First-principles data

SiI2(CH3)2(ads) on Cu(111) was studied in rev-vdW-DF2 (remark: this method missed its lab check), where its energy of adsorption (negative = exothermic) equals -0.75 eV and its formation energy referenced to gas-phase CH4, SiH4, HI and H2 equals -1.90 eV. Within PBEsol, the Σ13 (111) twist grain boundary in fcc Ir (remark: the same calculation in r2SCAN missed its lab check) is found to have a grain boundary energy of 0.961 J m⁻². Within optB88-vdW//r2SCAN+rVV10, the reaction MoCp2H2 → MoH(C5H5)2* + H* (MoCp2H2 = bis(cyclopentadienyl)dihydridomolybdenum) on pristine C54-TiSi2(001) (1.57 nm² cell) (remark: r2SCAN+rVV10 missed its lab check on barriers; a higher saddle may lie on the way; the slab has a lower form) is found to have an energy of the transition state with respect to the separated reactants of -1.77 eV. CH3N(C)CH2CCH2(ads) on Ni(111) was studied in rev-vdW-DF2 (remark: this method missed its lab check), where its formation energy relative to CH4(g), NH3(g) and H2(g) equals 4.99 eV. Within r2SCAN with HSE06 band edges, a Pt_Zr center in ZrO2 in P42/nmc is found to have a ZPL energy for hole capture by the -4 charge state of 3.70 eV, a reorganisation energy λ for hole capture by a centre of charge -4 of 1.64 eV, a mean phonon energy Eph for capture of a hole by the -4 charge state of 33 meV, a classical barrier ΔEb for non-radiative hole capture in the -4 charge state of 0.64 eV and an emission FWHM at room temperature for hole capture in charge state -4 of 0.73 eV. substitutional P at the Nb site 3.3 Å below the Si-terminated NbSi2(10-12) surface (P relaxes off the site) was studied in r2SCAN+rVV10 on rescaled rev-vdW-DF2 geometries (remark: the same calculation in rev-vdW-DF2 missed its lab check on pure metals; metastable, as a structure with a displaced host atom lies lower), where its substitutional impurity formation energy (μ_P set by gaseous PH3 minus 3/2 H2, μ_Nb by bulk solid Nb) equals 3.52 eV. The B_N–H_i pair in h-BN (at the measured lattice, charge +1, Cs symmetry, local vibrational mode: the 2nd highest of 2, mainly a stretch of B-H) was studied in r2SCAN, where its wave number within the harmonic approximation equals 1920 1/cm, its harmonic frequency calculated in the 96-atom host supercell with one k-point equals 1910 1/cm and its harmonic frequency with ¹⁰B replacing one ¹¹B atom 1.30 Å from the defect's H equals 1926 1/cm. Within r2SCAN+rVV10, Zn/Hf co-doped zinc-blende AlN (8.33% Zn and 8.33% Hf, as fractions of cation sites) (stress-free, one quasi-random Al40Zn4Hf4N48 cell) is found to have a cell volume per cation of 21.73 Å^3.